Computed values

Cs2Ga2As2O7 (P-3m1) was studied in r²SCAN+rVV10, where its net magnetic moment μ equals 0.00 μ_B/atom. Within DFT-r2SCAN, Rb2Mo3O10 (C2/c) is found to have a net magnetic moment μ of 0.00 μ_B/atom.